An aluminum-on-silicon substitution paired with a fluorine-on-oxygen substitution in hafnon (hafnium orthosilicate) was studied in HSE06 (remark: Al_Si–F_O(-2) has rearranged away from the named sites; the host may rearrange around Al_Si–F_O(-2); the host may rearrange around F_O(-1)), where its E$_b$ (Fermi energy at the conduction band edge, isolated defects minus complex) equals -0.73 eV.

Within r2SCAN+rVV10, the (10$\bar{1}$2) surface plane of trigonal DyAl$_3$Cl$_{12}$ [P3$_1$12] (Cl termination above 2 Cl, from the bulk band edges) (remark: 4f levels left out) is found to have an IP of 8.4 eV.

A tin-on-arsenic substitution in gallium(III) arsenide (in the growth regime where the defect forms most readily) was studied in r2SCAN with HSE06 band edges, where its formation energy at the VBM for charge state +1 equals 1.08 eV, its formation energy at the VBM for charge state 0 equals 1.08 eV and its formation energy at the VBM for charge state -1 equals 1.50 eV.

A fluorine-on-oxygen substitution in minrecordite (CaZn(CO$_3$)$_2$) was studied in r2SCAN with HSE06 band edges, where its zero-phonon line for hole capture in charge state 0 equals 3.76 eV, its lattice reorganization energy λ (h⁺ capture, initial q = 0) equals 2.85 eV, its average phonon energy for hole capture in charge state 0 equals 67 meV, its HR factor S, lower limit (h⁺ capture, charge state 0) equals 42.7 and its classical hole capture barrier (q = 0) equals 0.07 eV.

Within r2SCAN, the (0 0 1) surface plane of tetragonal ordered LaAu$_2$Ge$_{0.5}$Si$_{1.5}$ [P$\bar{4}$m2] (a half layer of Au termination above GeSi) is found to have a work function Φ of 4.8 eV.

A randomly mixed alloy of Ti$_{0.5}$Zn$_{0.5}$NiSb [F$\bar{4}$3m] was studied in HSE06, where its computed band gap equals 0.3 eV.

Within r2SCAN, the (100) surface of NbVP [Pnma] (ending in P over V) is found to have a perpendicular relaxation of the outermost phosphorus atoms away from the slab's central plane of -0.04 Å.

Within r2SCAN, the (1 0 0) surface plane of tetragonal MgRh$_3$Al$_2$ [P4/mmm] (MgAl$_2$ termination above 3 Rh and, on the other side, 3 Rh termination above MgAl$_2$) is found to have a mean surface energy γ of 2.67 J/m² and an average of the principal surface stresses (mean of both faces, tension positive) of 0.5 N/m.